Calculated properties

## non-crystalline InGaZnO4, In atom (with a share of the trapped electrons; neighbours O at 2.13, 2.18, 2.22 and 2.23 Å; nearest metal Ga at 2.63 Å; 2.56 Å from the defect) at interstitial H (charge -1; as a hydroxyl; nearest metals Zn at 2.3 Å, Ga at 2.3 Å, In at 2.6 Å, Ga at 2.7 Å and Ga at 3.2 Å)
HSE06 ΔSCF on r2SCAN geometries results
remark: not checked against measurements; a learned potential made the glass; it may ionize in a larger cell; metals trap two of the electrons, and in HSE06 such forms are almost never as stable as charge +1; includes a lasting rearrangement of the glass; without the cell's charged background, about 0.2 eV higher per unit of positive charge
In 3d chemical shift in binding energy, referenced to the average of all In sites in the defect-free film: -0.59 eV

## a-InGaO (In:Ga = 1:1), In atom (neighbours O at 2.05, 2.06, 2.13, 2.17 and 2.20 Å; nearest metal Ga at 3.07 Å), quenched structure 2, no defects
r2SCAN ΔSCF results
remark: not checked against measurements; a learned potential made the glass
In 3d chemical shift in binding energy, referenced to the average of all In sites in the defect-free film: -0.13 eV

## amorphous In-Zn oxide (In:Zn = 1:3), In atom (with a share of the trapped electrons; neighbours O at 2.20, 2.21, 2.23, 2.26 and 2.39 Å; nearest metal Zn at 2.88 Å; 1.75 Å from the defect) at an O vacancy (charge 0; the missing O was bonded to 2 In and 2 Zn; nearest metals In at 1.7 Å, Zn at 2.3 Å, In at 2.5 Å, Zn at 2.6 Å and Zn at 3.1 Å)
HSE06 ΔSCF on r2SCAN geometries results
remark: not checked against measurements; a learned potential made the glass; it may ionize in a larger cell; includes a lasting rearrangement of the glass
In 3d chemical shift in binding energy, referenced to the average of all In sites in the defect-free film: -0.70 eV

## amorphous In-Ga oxide (In:Ga = 2:1), metal atom (of those within 4 Å) whose 1s level changes most at interstitial H (charge +1)
LAK ΔSCF on r2SCAN geometries results
remark: not checked against measurements; a learned potential made the glass; without the cell's charged background, about 0.2 eV higher per unit of positive charge; some sites include a lasting rearrangement of the glass
mean In 3d core-level binding-energy shift over 6 In sites (relative to the In mean in the defect-free film): 0.25 eV
minimum In 3d core-level binding-energy shift over 6 In sites (relative to the In mean in the defect-free film): -0.21 eV
In 3d binding energy minus its mean over In atoms in the defect-free film, highest of 6 sites where the atom in question is In: 0.44 eV

## amorphous In-Ga-Zn oxide (In:Ga:Zn = 3:2:1), In atom (with a share of the trapped electrons; neighbours O at 2.27, 2.28, 2.51 and 2.64 Å; nearest metal In at 2.96 Å; 1.62 Å from the defect) at an O vacancy (charge 0; the missing O was bonded to 2 In and 1 Zn; nearest metals In at 1.6 Å, In at 2.3 Å, Ga at 2.8 Å, Zn at 2.9 Å and Ga at 3.4 Å)
r2SCAN ΔSCF results
remark: not checked against measurements; a learned potential made the glass
In 3d chemical shift in binding energy, referenced to the average of all In sites in the defect-free film: 0.22 eV

## amorphous Al2O3 on amorphous In3GaZn2O8, In atom (bonded to 4 O at 2.08 to 2.12 Å; 4.0 Å from the defect's centre; 0.8 Å into the amorphous Al2O3 from the interface) at an O vacancy with added H (charge +3; 2.2 Å into the amorphous In3GaZn2O8 from the interface) in a stack
r2SCAN ΔSCF on HSE06 geometries results
remark: atoms' shifts narrowly missed their lab check; one small model of the interface; includes a wider rearrangement of the stack; atoms move off their sites; the passivant doesn't stay bonded at the defect; a final state kept from drawing electrons into an empty level; includes this model's interface dipole
E_B − ⟨E_B⟩ for In 3d (average taken inside the amorphous In3GaZn2O8 without the defect): 1.60 eV

## amorphous indium gallium zinc oxide with an atomic ratio of In:Ga:Zn = 5:1:6, In atom (with a share of the trapped electrons; neighbours O at 2.07, 2.13, 2.18 and 2.28 Å; nearest metal Ga at 2.70 Å; 1.83 Å from the defect) at an O vacancy (charge 0; the missing O was bonded to 2 In, 1 Ga and 1 Zn; nearest metals Ga at 1.6 Å, In at 1.8 Å, Zn at 2.3 Å, In at 2.7 Å and In at 3.5 Å)
r2SCAN ΔSCF results
remark: not checked against measurements; a learned potential made the glass
In 3d chemical shift in binding energy, referenced to the average of all In sites in the defect-free film: -0.32 eV

## amorphous Al2O3/amorphous InGaZnO4 heterostructure, In atom (bonded to 5 O at 2.05 to 2.32 Å; 6.9 Å into the amorphous InGaZnO4 from the interface) in a stack
PBEsol ΔSCF on HSE06 geometries results
remark: atoms' shifts narrowly missed their lab check; one small model of the interface
In 3d BE shift (reference: mean peak position inside the amorphous InGaZnO4 film): -0.03 eV
In 3d binding-energy shift in the initial-state approximation, referenced to the mean line inside the amorphous InGaZnO4 layer: -0.03 eV
final-state contribution to the In 3d core-level shift relative to the mean line inside the amorphous InGaZnO4: 0.00 eV

## amorphous HfO2/amorphous InGaZn4O7 heterostructure, In atom (bonded to 5 O at 2.06 to 2.28 Å; 1.6 Å into the amorphous InGaZn4O7 from the interface) in a stack
r2SCAN ΔSCF on HSE06 geometries results
remark: atoms' shifts narrowly missed their lab check; one small model of the interface
In 3d BE shift (reference: mean peak position inside the amorphous InGaZn4O7 film): -0.26 eV

## non-crystalline In2O3, In atom (with a share of the trapped electrons; neighbours O at 2.17, 2.25, 2.26 and 2.33 Å; nearest metal In at 3.12 Å; 1.92 Å from the defect) at an O vacancy (charge 0; the missing O was bonded to 3 In; nearest metals In at 1.9 Å, In at 2.4 Å, In at 3.1 Å, In at 3.7 Å and In at 3.8 Å)
HSE06 ΔSCF on r2SCAN geometries results
remark: not checked against measurements; a learned potential made the glass; the structure isn't a minimum in HSE06; it may ionize in a larger cell; includes a lasting rearrangement of the glass
In 3d chemical shift in binding energy, referenced to the average of all In sites in the defect-free film: -0.58 eV

## a-InZnO (In:Zn = 1:2), In atom (with a share of the trapped electrons; neighbours O at 2.17, 2.20, 2.34 and 2.45 Å; nearest metal Zn at 2.68 Å; 2.53 Å from the defect) at interstitial H (charge -1; as a hydroxyl; nearest metals Zn at 2.5 Å, Zn at 2.5 Å, In at 2.5 Å, Zn at 2.6 Å and Zn at 2.8 Å)
HSE06 ΔSCF on r2SCAN geometries results
remark: not checked against measurements; a learned potential made the glass; metals trap two of the electrons, and in HSE06 such forms are almost never as stable as charge +1; without the cell's charged background, about 0.2 eV higher per unit of positive charge
In 3d chemical shift in binding energy, referenced to the average of all In sites in the defect-free film: 0.01 eV

## amorphous In-Ga-Zn oxide (In:Ga:Zn = 2:3:1), In atom (neighbours O at 2.09, 2.14, 2.14, 2.24, 2.30 and 2.41 Å; nearest metal Ga at 3.12 Å), defect-free, quenched sample 2
r2SCAN ΔSCF results
remark: not checked against measurements; a learned potential made the glass
In 3d chemical shift in binding energy, referenced to the average of all In sites in the defect-free film: -0.09 eV

## amorphous HfO2/amorphous In2O3 heterostructure, In atom (bonded to 4 O at 2.06 to 2.31 Å and 1 N at 2.13 Å; bonded to the added N; 2.4 Å into the amorphous In2O3 from the interface) at an O vacancy with added NH (charge +2; 1.3 Å into the amorphous In2O3 from the interface) in a stack
HSE06 ΔSCF results
remark: atoms' shifts narrowly missed their lab check; one small model of the interface; includes a wider rearrangement of the stack
E_B − ⟨E_B⟩ for In 3d (average taken inside the amorphous In2O3 without the defect): 0.01 eV

## amorphous indium gallium zinc oxide with an atomic ratio of In:Ga:Zn = 2:1:1, In atom (with a share of the trapped electrons; neighbours O at 2.07, 2.10 and 2.11 Å; nearest metal In at 2.86 Å; 4.0 Å from the defect) at an O vacancy holding one H (charge -1; as H on metal; the missing O was bonded to 1 In and 2 Ga; nearest metals Ga at 1.9 Å, In at 2.0 Å, Ga at 2.7 Å, Zn at 3.1 Å and Zn at 3.3 Å)
LAK ΔSCF on r2SCAN geometries results
remark: not checked against measurements; a learned potential made the glass; it may ionize in a larger cell; metals trap two of the electrons, and in HSE06 such forms are almost never as stable as charge +1; without the cell's charged background, about 0.2 eV higher per unit of positive charge
In 3d chemical shift in binding energy, referenced to the average of all In sites in the defect-free film: -0.56 eV

## amorphous indium gallium zinc oxide with an atomic ratio of In:Ga:Zn = 4:1:1, In atom (neighbours O at 2.13, 2.14, 2.16 and 2.17 Å; H at 1.84 Å; nearest metal In at 3.17 Å; 1.84 Å from the defect) at an O vacancy holding two H (charge 0; as two H on metals; the missing O was bonded to 4 In; nearest metals In at 2.2 Å, In at 2.2 Å, In at 2.2 Å, In at 2.3 Å and In at 3.7 Å)
LAK ΔSCF on r2SCAN geometries results
remark: not checked against measurements; a learned potential made the glass; includes a lasting rearrangement of the glass
In 3d chemical shift in binding energy, referenced to the average of all In sites in the defect-free film: 0.35 eV

## overlayer of Al2O3 on (001)-oriented In0.5Ga0.5As terminated by cations, In atom (bonded to 3 As at 2.57 to 2.58 Å; 3.1 Å from the defect's centre; 3.7 Å into the In0.5Ga0.5As from the interface) at an As vacancy (charge +1; 1.9 Å into the In0.5Ga0.5As from the interface) in a stack
r2SCAN ΔSCF on HSE06 geometries results
remark: atoms' shifts narrowly missed their lab check; one small model of the interface; the alloy is an ordered stand-in; not converged with the cell's size
defect-induced shift in the In 3d binding energy of the same atom: 0.52 eV